{"compound": "low-density amorphous InGaZnO4 (5.24 g/cm³)", "system": "Zn atom (neighbours O at 1.89, 1.95, 1.97 and 2.03 Å; nearest metal Ga at 2.88 Å; 3.46 Å from the defect) at an O vacancy (charge +2; the missing O was bonded to 2 Ga and 1 Zn; nearest metals Ga at 2.2 Å, Zn at 2.3 Å, Ga at 2.6 Å, Zn at 3.0 Å and Ga at 3.3 Å)", "method": "HSE06 on r2SCAN geometries", "remark": "such values missed their lab check; a learned potential made the glass; the structure isn't a minimum in HSE06; includes a lasting rearrangement of the glass", "quadrupole coupling C_Q of ⁶⁷Zn [MHz]": 20.9, "field-gradient asymmetry η": 0.80}